Task: estimate the HSE06 on r²SCAN geometries result for an O atom (bonded to 3 Ga; 2.79 Å from the defect) at an O vacancy holding one H (charge +1; as H on metal; the missing O was bonded to 3 Ga; nearest metals Ga at 1.9 Å, Ga at 1.9 Å, Ga at 2.2 Å, Ga at 3.2 Å and Ga at 3.4 Å) in amorphous Ga2O3 (remark: such values missed their lab check; a learned potential made the glass).
Answer: quadrupole coupling C_Q of ¹⁷O 6.17 MHz

Q: What does HSE06 on r²SCAN geometries give for an O atom (bonded to 1 In and 2 Ga; 2.35 Å from the defect) at an O vacancy holding one H (charge -1; as H on metal; the missing O was bonded to 1 In, 1 Ga and 2 Zn; nearest metals Ga at 1.8 Å, Zn at 2.1 Å, In at 2.4 Å, Zn at 2.7 Å and Ga at 3.2 Å) in amorphous In-Ga-Zn-O (In:Ga:Zn = 3:2:1) (remark: such values missed their lab check; a learned potential made the glass; it may ionize in a larger cell; metals trap two of the electrons, and in HSE06 such forms are almost never as stable as charge +1)?
A: The quadrupole coupling C_Q of ¹⁷O is -5.14 MHz.

Q: What does HSE06 on r²SCAN geometries give for an O atom (bonded to 3 In; 3.09 Å from the defect) at an O vacancy holding two H (charge +2; as one H on metal and a hydroxyl; the missing O was bonded to 1 In and 2 Ga; nearest metals Ga at 1.9 Å, In at 2.2 Å, Ga at 2.5 Å, Ga at 2.8 Å and Ga at 3.6 Å) in amorphous In-Ga oxide (In:Ga = 1:2) (remark: such values missed their lab check; a learned potential made the glass)?
A: The quadrupole coupling C_Q of ¹⁷O is 5.17 MHz.

Task: estimate the HSE06 on r²SCAN geometries result for an O atom (bonded to 4 Zn; to 3 Zn without the defect; 2.50 Å from the defect) at an O vacancy holding two H (charge 0; as two H on metals; the missing O was bonded to 1 Ga and 2 Zn; nearest metals Ga at 1.8 Å, Zn at 2.0 Å, Zn at 2.1 Å, Zn at 2.8 Å and Zn at 3.7 Å) in amorphous Ga-Zn oxide (Ga:Zn = 1:1) (remark: such values missed their lab check; a learned potential made the glass).
Answer: quadrupole coupling C_Q of ¹⁷O 0.92 MHz

Q: What does LAK on r²SCAN geometries give for an O atom (bonded to 1 Ga and 2 Zn at 1.82 to 1.97 Å) (the lower in coupling of 2 such) in Ga-Zn-O in the amorphous phase (Ga:Zn at. ratio 1:5) (quenched sample no. 4, free of defects) (remark: such values missed their lab check; a learned potential made the glass)?
A: The quadrupole coupling C_Q of ¹⁷O is 3.79 MHz.

Task: estimate the LAK on r²SCAN geometries result for an O atom (bonded to 2 In and 1 Ga; 3.52 Å from the defect) at interstitial H (charge -1; as H on metal; nearest metals In at 1.8 Å, Zn at 2.0 Å, In at 2.6 Å, Ga at 3.0 Å and Ga at 3.2 Å) in amorphous In-Ga-Zn oxide (In:Ga:Zn = 4:1:1) (remark: such values missed their lab check; a learned potential made the glass; usually not the lowest form at this charge).
Answer: quadrupole coupling C_Q of ¹⁷O 5.10 MHz

Q: What does r2SCAN meta-GGA give for an O atom (bonded to 2 Ga and 1 Zn; 3.93 Å from the defect) at an O vacancy holding one H (charge +1; as H on metal; the missing O was bonded to 3 Ga; nearest metals Ga at 1.9 Å, Ga at 2.0 Å, Ga at 2.1 Å, Ga at 3.0 Å and Ga at 3.5 Å) in amorphous Ga-Zn oxide (Ga:Zn = 5:1) (remark: such values missed their lab check; a learned potential made the glass; the sign means little, as η is near 1)?
A: The quadrupole coupling C_Q of ¹⁷O is 4.45 MHz and the field-gradient asymmetry η is 0.99.

Task: estimate the LAK on r²SCAN geometries result for an O atom (bonded to 3 Ga; 2.84 Å from the defect) at an O vacancy (charge 0; the missing O was bonded to 1 In, 2 Ga and 1 Zn; nearest metals Ga at 1.5 Å, Zn at 1.7 Å, Ga at 2.3 Å, In at 2.3 Å and Ga at 3.5 Å) in amorphous In-Ga-Zn oxide (In:Ga:Zn = 1:4:1) (remark: such values missed their lab check; a learned potential made the glass).
Answer: quadrupole coupling C_Q of ¹⁷O 4.74 MHz

Task: estimate the HSE06 on r²SCAN geometries result for an O atom (bonded to 1 In and 2 Ga; 1.65 Å from the defect) at an O vacancy (charge +2; the missing O was bonded to 3 Ga; nearest metals Ga at 1.6 Å, Ga at 2.0 Å, Ga at 2.1 Å, In at 2.9 Å and Ga at 3.6 Å) in In-Ga-O in the amorphous phase (In:Ga at. ratio 1:5) (remark: such values missed their lab check; a learned potential made the glass).
Answer: quadrupole coupling C_Q of ¹⁷O 5.88 MHz

Task: estimate the LAK on r²SCAN geometries result for an O atom (bonded to 2 Ga; to 3 Ga without the defect; 3.73 Å from the defect) at interstitial H (charge -1; as a hydroxyl; nearest metals Zn at 2.3 Å, Ga at 2.4 Å, Ga at 2.5 Å, Zn at 2.6 Å and Ga at 3.3 Å) in Ga-Zn-O in the amorphous phase (Ga:Zn at. ratio 2:1) (remark: such values missed their lab check; a learned potential made the glass; it may ionize in a larger cell; metals trap two of the electrons).
Answer: quadrupole coupling C_Q of ¹⁷O 5.86 MHz

Task: estimate the LAK on r²SCAN geometries result for an O atom (bonded to 1 In and 2 Ga at 1.88 to 2.09 Å) in In-Ga-O in the amorphous phase (In:Ga at. ratio 1:1) (quenched sample no. 5, free of defects) (remark: such values missed their lab check; a learned potential made the glass).
Answer: quadrupole coupling C_Q of ¹⁷O 4.38 MHz

Task: estimate the LAK on r²SCAN geometries result for an O atom (bonded to 2 Ga and 1 Zn; 3.56 Å from the defect) at an O vacancy holding one H (charge +1; as H on metal; the missing O was bonded to 1 In and 2 Ga; nearest metals Ga at 1.8 Å, Ga at 2.2 Å, In at 3.3 Å, In at 3.4 Å and Ga at 3.5 Å) in amorphous In-Ga-Zn-O (In:Ga:Zn = 1:2:1) (remark: such values missed their lab check; a learned potential made the glass).
Answer: quadrupole coupling C_Q of ¹⁷O 4.81 MHz

Q: What does r2SCAN meta-GGA give for an O atom (neighbours Ga at 1.85 Å (which has 4 O), Zn at 1.93 Å (4 O), In at 2.12 Å (4 O); 2.63 Å from the defect) at an O vacancy (charge +2; the missing O was bonded to 2 Ga; nearest metals Ga at 1.6 Å, Ga at 2.7 Å, Zn at 2.8 Å, Ga at 3.1 Å and In at 3.5 Å) in amorphous In-Ga-Zn-O (In:Ga:Zn = 1:3:2) (remark: such values missed their lab check; a learned potential made the glass; includes a lasting rearrangement of the glass)?
A: The quadrupole coupling C_Q of ¹⁷O is 6.05 MHz and the field-gradient asymmetry η is 0.12.

Task: estimate the LAK on r²SCAN geometries result for an O atom (bonded to 4 In; 3.89 Å from the defect) at an O vacancy holding two H (charge +2; as one H on metal and a hydroxyl; the missing O was bonded to 2 In and 2 Zn; nearest metals Zn at 2.2 Å, In at 2.2 Å, Zn at 2.3 Å, In at 2.6 Å and In at 2.9 Å) in In-Zn-O in the amorphous phase (In:Zn at. ratio 2:1) (remark: such values missed their lab check; a learned potential made the glass; includes a lasting rearrangement of the glass; the sign means little, as η is near 1).
Answer: quadrupole coupling C_Q of ¹⁷O 1.03 MHz

Q: What does r²SCAN with semicore states give for an O atom (bonded to 4 In at 2.08 to 2.27 Å) in amorphous In-Zn oxide (In:Zn = 5:1) (defect-free, quenched sample 3) (remark: such values missed their lab check; a learned potential made the glass)?
A: The quadrupole coupling C_Q of ¹⁷O is -2.51 MHz.

Q: What does LAK on r²SCAN geometries give for an O atom (bonded to 3 In and 1 Zn; to 2 In and 1 Zn without the defect; 3.21 Å from the defect) at an O vacancy (charge +2; the missing O was bonded to 2 In and 2 Zn; nearest metals In at 1.8 Å, Zn at 2.0 Å, Zn at 2.3 Å, In at 3.0 Å and Ga at 3.3 Å) in amorphous In-Ga-Zn-O (In:Ga:Zn = 2:3:1) (remark: such values missed their lab check; a learned potential made the glass)?
A: The quadrupole coupling C_Q of ¹⁷O is 1.49 MHz.